compound, space group, theory, bulk modulus B0 [GPa], expt.
CaSO4, Pnma, DFT (r2SCAN), 37, "CaSO4 (anhydrite, Cmcm): bulk modulus 56 GPa"
L12 FeNi3, -, DFT (r2SCAN), 211, -
RbLiMoO4, "Cc, monoclinic", DFT (r2SCAN), 23, -
Tl2BaTe2, "R-3m, rhombohedral", DFT (r2SCAN), 21, -
CaAlSiN3, "Cc, monoclinic", DFT (r2SCAN), 182, -
ZrCo2Si2, "I4/mmm, tetragonal", DFT (r2SCAN), 200, -
CHCl3, "Pnma, orthorhombic", r²SCAN+rVV10, 10, -
Rh2Cd5, "Pbam, orthorhombic", DFT (r2SCAN), 104, -
Pr2Co2SnC, Immm, DFT (r2SCAN), 94, -
Li6O(AsO4)Br, F-43m, DFT (r2SCAN), 61, -
V4GaC3, "P6_3/mmc, hexagonal", DFT (r2SCAN), 237, -
Ba11Cd6Sb12, "C2/m, monoclinic", r²SCAN+rVV10, 35, -
Sr5Nb4O15, P-3c1, DFT (r2SCAN), 132, -
Li2Cr2O7, "C2/c, monoclinic", DFT (r2SCAN), 36, -
CsAsTeO6, "Imma, orthorhombic", DFT (r2SCAN), 146, -
Mn2GaGe, "I4mm, tetragonal", DFT (r2SCAN), 64, -